Calculated properties

AgClInP [P3m1] by PET-OMAD-S+D3(BJ) (machine-learned potential) (remark: without LO-TO splitting) -> highest Γ-point phonon frequency 347 cm^-1
Fe2PtNi [P2/m], +1.5% biaxial strain in the (001) plane, other dimensions held by RPBE -> DOS near EF (about ±0.2 eV) 0.969 states/eV per atom, Fermi-surface average of vF 2.997 10⁵ m/s, spin polarisation in the vicinity of the Fermi level -65.09 %, maximum site-projected spin moment 2.910 Bohr magnetons
ordered Al0.5Ga0.5BP2 [P-42m] by PBEsol -> unit-cell edge length a 4.905 angstrom, c-axis length 5.182 angstrom, mass density 3.226 g/cc, average distance from each atom to its closest neighbor 2.106 angstrom
GdPt2Sb2Y [R3m] by PBEsol -> mass density 10.40 g/cc, average distance from each atom to its closest neighbor 2.827 angstrom, unit-cell edge length a 4.631 angstrom, c-axis length 22.69 angstrom, average distance from the Sb site to its 4 nearest neighbors 2.836 angstrom
alpha-gallium oxide [R-3c], +4.5% shear, axes [0001] and [1-100] by PBEsol -> average distance from each atom to its closest neighbor 1.921 angstrom, minimum first-shell distance around Ga 1.915 angstrom, longest Ga bond length in the first coordination shell 2.133 angstrom
P2PbSn [R3m], ε_biax = +1.5% in the (0001) plane by LDA -> strain energy 3.708 meV atom⁻¹, mean in-plane stress (negative in compression) 1.292 GPa
AlBi2O6Ti [R-3], ε_biax = +2.4% in the (0001) plane by PBEsol -> cell volume per atom 11.8 Å³ per atom
InO8Sc3Zn2 [Cm], ε_biax = +1% in the (010) plane by PBE -> longest Zn bond length in the first coordination shell 2.081 angstrom, strain along the (010) plane normal -0.927 %
YSc3Al2N6 [Cm], -1.5% uniaxial strain along [001], other dimensions held by PBE -> average distance from each atom to its closest neighbor 2.060 angstrom, minimum first-shell distance around Sc 2.042 angstrom, longest Sc bond length in the first coordination shell 2.377 angstrom
lead zirconate [Amm2] by HSE06@PBE -> calculated lowest direct band-gap energy E_dir 3.967 eV
MoNi8V3 [C2/m], +2.4% shear, axes [001] and [010] by MACE-MPA-0 (machine-learned potential) -> strain energy 2.742 meV atom⁻¹, shear stress τ 3.114 GPa
La4MnFe3Si4 [P-4m2], +1.5% biaxial strain in the (110) plane by PBEsol -> DOS near EF (about ±0.4 eV) 0.940 states/eV per atom, spin polarisation in the vicinity of the Fermi level -18.73 %, maximum site-projected spin moment 1.342 Bohr magnetons, strain energy 3.990 meV atom⁻¹, mean in-plane stress (negative in compression) 2.143 GPa